Computed values

GFN1-xTB (tight binding) predicts that ordered Ge0.25Si0.75 in R3m, #160 has a lowest optical phonon at the zone centre (negative if imaginary) of 79.09 cm⁻¹. SevenNet-0 (machine-learned potential) predicts that Zn3BeS4 in P3m1, #156 has a lowest optical phonon at the zone centre (negative if imaginary) of 60.21 cm⁻¹. PBE gives ordered Si0.5Ge0.5 in I-4m2, #119 a lowest optical phonon at the zone centre (negative if imaginary) of 90.84 cm⁻¹. PBEsol gives TaHf3C4 in Pm-3m, #221 a lowest optical phonon at the zone centre (negative if imaginary) of 153.3 cm⁻¹. SevenNet-0 (machine-learned potential) gives Nb2MgSe6 in P42/mnm, #136 a lowest optical phonon at the zone centre (negative if imaginary) of -52.84 cm⁻¹. PET-MAD-S 1.6 (machine-learned potential) predicts that Sc3In2N5 in I4/mmm (+1.5% biaxial strain in the (001) plane, other dimensions held) has a lowest optical phonon at the zone centre (negative if imaginary) of 111.1 cm⁻¹. PET-OMat-S (machine-learned potential) predicts that NiPdMnGe in F-43m, #216 has a lowest optical phonon at the zone centre (negative if imaginary) of 106.3 cm⁻¹. MACE-MPA-0 (machine-learned potential) predicts that ordered NiAs0.5Sb0.5 in P-6m2, #187 (at 2 GPa) has a lowest optical phonon at the zone centre (negative if imaginary) of 123.6 cm⁻¹. revPBE gives a sheet of InGaSe2 a lowest optical phonon at the zone centre (negative if imaginary) of 44.49 cm⁻¹. SevenNet-0 (machine-learned potential) predicts that Cr2Tl in I4/mmm (+1% uniaxial strain along [001]) has a lowest optical phonon at the zone centre (negative if imaginary) of 83.40 cm⁻¹. LDA gives In4SbP3 in P-43m (+0.8% biaxial strain in the (001) plane) a lowest optical phonon at the zone centre (negative if imaginary) of 53.46 cm⁻¹. PBEsol gives ordered Ga0.75Al0.25N in P-43m, #215 (+0.8% biaxial strain in the (001) plane) a lowest optical phonon at the zone centre (negative if imaginary) of 188.7 cm⁻¹.